First-principles data

orthorhombic Ta3N5, arsenic substituting for tantalum, on the 8f site with 6 N neighbours at a mean 2.09 Å / HSE06 / (+4/+3) defect level above the top of the valence band: 0.74 eV / (+4/+3) defect level below the bottom of the conduction band: 1.53 eV
InSb, phosphorus substituting for indium / DD-RSH-CAM (remark: an unsure finite-size correction; a lower state may be missing; spin-orbit coupling matters here, and is left out; this method missed its lab check) / (+1/0) defect level above the top of the valence band: 0.38 eV / (+1/0) defect level below the bottom of the conduction band: 0.05 eV